[HSE06 at r2SCAN's lattice] zinc-blende GaAs (F-43m), Li_i center, +1 charge state, Td symmetry: ⟨d(Li–As)⟩ (defect Li, 4 neighbors, 64-site cell, 1 k-point) = 2.498 angstrom